At the BEEF-vdW level, Lu replacing Y (Lu_{Y}) in Mn2 N1 P1 Y1 in Cmcm (site fraction 1/6) shows a DOS within ~0.4 eV of EF of 0.763 states/eV per atom, a near-EF spin polarization of -15.26 %, a total magnetization of the cell of 6.649 Bohr magnetons and a largest atomic spin magnetic moment of 1.024 Bohr magnetons.

At the GGA-PBEsol level, Pb substituting for Si in BaAu3Si in P21/m (1 in 6) shows a DOS within ~0.4 eV of EF of 0.365 states/eV per atom.

According to r²SCAN, Cu replacing Ta (Cu_{Ta}) (site 2 of 2) in tantalum triselenide in P21/m (site fraction 1/8) has a DOS within ~0.4 eV of EF of 0.190 states/eV per atom.

At the OFR2 level, V3Ni in Pm-3n shows a DOS within ~0.4 eV of EF of 1.329 states/eV per atom.

At the TM level, Mo replacing Nb (Mo_{Nb}) in Nb1 Sn4 Ti1 in I4/mcm (site fraction 1/4) shows a DOS within ~0.4 eV of EF of 0.626 states/eV per atom.

At the DFT-LDA level, a neutral As self-interstitial (As_{i}) in As1 Np1 S1 in P4/nmm (24-atom host supercell) shows a DOS within ~0.4 eV of EF of 1.792 states/eV per atom, a near-EF spin polarization of 84.19 %, a total magnetization of the cell of 27.54 Bohr magnetons and a largest atomic spin magnetic moment of 3.209 Bohr magnetons.

According to HSE, neutral antisite Ge on the Ru sublattice (Ge_{Ru}) in Ge2 La1 Mg1 Ru2 in P4mm (24-atom host supercell) has a DOS within ~0.4 eV of EF of 0.346 states/eV per atom.

According to GGA-PBEsol, Fe5 Mn1 Pd2 Ti8 in I4/mmm has a DOS within ~0.4 eV of EF of 0.795 states/eV per atom, a near-EF spin polarization of 3.54 %, a largest atomic spin magnetic moment of 0.198 Bohr magnetons and a ΔE_mix vs. P4/mmm Ti4Mn3Pd and P4/mmm Ti4Fe3Pd of -15.48 meV per atom.